Relaxed structures from a DFT study of Fe on Si's site in SiC (F-43m); 3C polytype

They can include metastable forms, forms that only their symmetry keeps from distorting, and reference structures, such as a clean host or a free molecule. Many lattices were held, and may come from another functional. Learned potentials proposed many of the starting structures, and made any amorphous part.

A supercell with the defect (108 C, 1 Fe and 107 Si atoms, charge +2, net moment 2 μB), relaxed in HSE06:
216
Lattice="0 13.0701 0 -13.0701 0 0 0 0 13.0701" pbc="T T T"
Si -8.717 0.004 0.007
Si -4.357 0.01 0
Si -10.891 2.179 0
Si -6.537 2.178 0
Si -2.177 2.178 0
Si -4.356 4.345 0
Si -13.066 4.353 0.007
Si -10.892 6.533 0
Si -2.158 6.514 0.037
Si -13.06 8.713 0
Si -8.725 8.714 0
Fe -4.356 8.714 -0.001
Si -10.892 10.893 0
Si -6.556 10.912 0.037
C -11.982 1.088 1.09
C -7.625 1.091 1.09
C -3.268 1.089 1.089
C -9.801 3.269 1.09
C -5.445 3.267 1.089
C -1.088 3.266 1.09
C -11.979 5.445 1.09
C -3.264 5.437 1.092
C -7.62 5.45 1.091
C -9.803 7.625 1.089
C -5.458 7.612 1.102
C -1.081 7.621 1.092
C -11.981 9.802 1.089
C -7.633 9.806 1.092
C -3.253 9.817 1.104
C -9.804 11.982 1.09
C -5.449 11.989 1.092
C -1.093 11.977 1.092
Si -10.893 0.002 2.181
Si -6.544 0.013 2.187
Si -2.18 0.004 2.178
Si -13.068 2.177 2.181
Si -8.715 2.18 2.181
Si -4.356 2.178 2.181
Si -2.17 4.343 2.188
Si -10.89 4.355 2.181
Si -6.533 4.353 2.177
Si -13.057 6.526 2.187
Si -8.717 6.536 2.177
Si -4.319 6.515 2.198
Si -10.892 8.714 2.181
Si -2.158 8.676 2.199
Si -6.555 8.751 2.198
Si -13.066 10.89 2.178
Si -8.727 10.9 2.188
Si -4.394 10.912 2.199
C -9.803 1.09 3.268
C -5.446 1.091 3.268
C -1.09 1.087 3.267
C -11.98 3.267 3.268
C -7.623 3.27 3.266
C -3.267 3.265 3.269
C -9.8 5.447 3.266
C -5.447 5.45 3.263
C -1.088 5.444 3.269
C -11.979 7.624 3.268
C -7.62 7.623 3.263
C -3.265 7.621 3.276
C -9.805 9.803 3.269
C -5.449 9.805 3.276
C -1.093 9.805 3.264
C -11.983 11.98 3.267
C -7.626 11.982 3.269
C -3.265 11.977 3.264
Si -8.717 0.003 4.36
Si -4.363 0.004 4.36
Si 0 0 4.358
Si -10.892 2.178 4.358
Si -6.537 2.18 4.358
Si -2.176 2.176 4.359
Si -13.067 4.353 4.36
Si -8.713 4.357 4.357
Si -4.349 4.353 4.36
Si -10.89 6.533 4.358
Si -6.534 6.536 4.361
Si -2.17 6.526 4.369
Si -13.066 8.707 4.36
Si -8.717 8.721 4.36
Si -4.357 8.713 4.368
Si -10.894 10.894 4.359
Si -6.544 10.9 4.369
Si -2.179 10.891 4.361
C -11.981 1.089 5.445
C -7.624 1.09 5.446
C -3.266 1.088 5.445
C -9.802 3.268 5.445
C -5.446 3.269 5.444
C -1.089 3.267 5.446
C -11.98 5.446 5.446
C -7.623 5.447 5.443
C -3.267 5.445 5.448
C -9.801 7.624 5.444
C -5.445 7.625 5.446
C -1.088 7.624 5.448
C -11.982 9.804 5.445
C -7.625 9.803 5.448
C -3.268 9.802 5.446
C -9.803 11.981 5.446
C -5.446 11.982 5.447
C -1.09 11.98 5.444
Si -10.892 0.001 6.535
Si -6.537 0.002 6.536
Si -2.176 0.002 6.534
Si -8.715 2.179 6.535
Si -4.356 2.179 6.535
Si 0.001 2.178 6.535
Si -10.891 4.355 6.535
Si -6.537 4.356 6.533
Si -2.176 4.355 6.536
Si -13.068 6.533 6.536
Si -8.714 6.533 6.533
Si -4.357 6.533 6.535
Si -10.891 8.714 6.535
Si -6.537 8.713 6.535
Si -2.177 8.714 6.535
Si -13.069 10.894 6.534
Si -8.715 10.894 6.536
Si -4.356 10.893 6.535
C -9.802 1.089 7.625
C -5.446 1.088 7.626
C -1.089 1.09 7.624
C -11.981 3.268 7.625
C -7.624 3.268 7.624
C -3.266 3.269 7.626
C -9.803 5.446 7.624
C -5.446 5.445 7.623
C -1.091 5.447 7.627
C -11.982 7.624 7.626
C -7.625 7.624 7.623
C -3.268 7.625 7.624
C -9.801 9.804 7.626
C -5.445 9.802 7.624
C -1.089 9.803 7.623
C -11.981 11.981 7.624
C -7.623 11.98 7.627
C -3.267 11.982 7.623
Si -13.067 0.003 8.71
Si -8.714 0 8.713
Si -4.35 0.004 8.71
Si -10.892 2.178 8.712
Si -6.537 2.177 8.712
Si -2.176 2.179 8.712
Si -8.717 4.353 8.71
Si -4.364 4.353 8.709
Si 0 4.356 8.713
Si -10.893 6.533 8.712
Si -6.544 6.526 8.701
Si -2.18 6.536 8.709
Si -13.067 8.72 8.71
Si -8.717 8.706 8.709
Si -4.357 8.713 8.702
Si -10.891 10.894 8.711
Si -6.534 10.89 8.709
Si -2.17 10.901 8.701
C -11.981 1.089 9.803
C -7.623 1.087 9.804
C -3.267 1.091 9.802
C -9.803 3.267 9.802
C -5.446 3.266 9.802
C -1.09 3.27 9.804
C -11.983 5.447 9.804
C -7.626 5.444 9.801
C -3.266 5.449 9.806
C -9.804 7.624 9.802
C -5.449 7.621 9.794
C -1.093 7.622 9.807
C -11.979 9.803 9.802
C -7.621 9.804 9.806
C -3.265 9.805 9.795
C -9.801 11.98 9.804
C -5.448 11.977 9.807
C -1.088 11.982 9.801
Si -10.89 0.002 10.89
Si -6.534 0.004 10.893
Si -2.17 0.012 10.883
Si -13.068 2.18 10.89
Si -8.715 2.177 10.889
Si -4.356 2.178 10.89
Si -6.544 4.344 10.883
Si -10.893 4.355 10.889
Si -2.18 4.352 10.893
Si -13.066 6.536 10.893
Si -8.726 6.526 10.883
Si -4.394 6.514 10.871
Si -10.892 8.714 10.89
Si -6.556 8.676 10.871
Si -2.159 8.75 10.871
Si -13.058 10.9 10.883
Si -8.718 10.89 10.893
Si -4.32 10.912 10.871
C -9.801 1.088 11.98
C -5.445 1.089 11.981
C -1.089 1.091 11.98
C -11.982 3.269 11.98
C -7.625 3.265 11.981
C -3.268 3.267 11.981
C -9.805 5.445 11.981
C -5.448 5.437 11.978
C -1.093 5.449 11.979
C -11.981 7.625 11.981
C -7.633 7.622 11.978
C -3.254 7.609 11.967
C -9.803 9.802 11.981
C -5.461 9.817 11.967
C -1.082 9.805 11.978
C -11.979 11.981 11.98
C -7.621 11.977 11.979
C -3.265 11.988 11.978
Si -6.555 6.515 13.032
Si -2.158 10.912 13.033
Si -13.066 0.004 13.063
Si -8.717 4.353 13.064
